DFT results

[r2SCAN+SOC] Y5Ti3N8 [R-3m, no. 166], +0.8% uniaxial strain along [1-100]: density of states within about 0.4 eV of the Fermi level = 0.281 states/eV per atom
[PBEsol] SrAl2O4 [P21]: median energy of the optical transitions = 10.56 eV
[PBEsol] BaAl2O4 [P6322], -1.2% biaxial strain in the (0001) plane: energy relative to the unstrained cell = 2.612 meV/atom, mean in-plane stress, positive in tension = -2.300 GPa
[PBEsol+DMFT] Rh5Ni3 [I-4m2, no. 119], on the lattice of Co5Ni3: largest lasting moment of a d shell in the paramagnet = 0.174 μB, largest instantaneous moment of a d shell = 1.258 μB, mass enhancement of the quasiparticles = 1.363
[rev-vdW-DF2] HfTi2Se6 [P-31m, no. 162], P-31m order with 67% unlike pairs: volume = 22.6 Å³/atom
[PBEsol] LiAu2F6 [P321, no. 150]: density of states within about 0.2 eV of the Fermi level = 0.373 states/eV per atom
[MACE-MPA-0 (machine-learned potential)] W2IrPt [Pmmm]: lowest optical phonon at the zone centre (negative if imaginary) = 97.72 cm⁻¹
[GFN1-xTB (tight binding)] TaNb2WSe8 [Imm2]: volume = 17.7 Å³/atom
[rSCAN] Cu2CdSiSe4 [I-42m, no. 121]: mean electron effective mass = 0.10 m_e
[optB86b-vdW] PbTi2ZrO6 [Fm-3m], at 8 GPa (remark: doubtful): density of states within about 0.2 eV of the Fermi level = 0.409 states/eV per atom, largest spin moment on one atom = 0.855 μB
[LDA] MoNi3 [Pmmn]: density of states within about 0.2 eV of the Fermi level = 0.781 states/eV per atom
[WC] BaCu2Sn2 [P4/nmm, no. 129]: calculated band gap = 0.00 eV
[mBEEF] Ta7V [Pmmm]: density of states within about 0.2 eV of the Fermi level = 1.428 states/eV per atom
[PBEsol] YBa2Ag3O6 [P4/mmm, no. 123], at 8 GPa: density of states within about 0.4 eV of the Fermi level = 0.101 states/eV per atom
[r²SCAN] NiCuAl2 [Imm2, no. 44], +3% biaxial strain in the (001) plane: longest distance from Al to its first shell of neighbours = 2.828 Å, strain normal to the (001) plane = -2.593 %
[PBEsol] TiNiAl6 [C2/m], at 10 GPa: density of states within about 0.2 eV of the Fermi level = 0.408 states/eV per atom